Calculated properties

Crystal, Case, Functional, Average number of bonds formed with the substrate [per molecule], Average O(molecule)–Ti(surface) bond distance [Å]
uncoated TiN(100) substrate, "ordered monolayer of the carboxylic acid C7H6O2 (R-COOH → RCOO* + ½ H2, R = phenyl), 3.2 × 10¹⁴ molecules/cm², 2 per cell", rev-vdW-DF2, 2, 2.07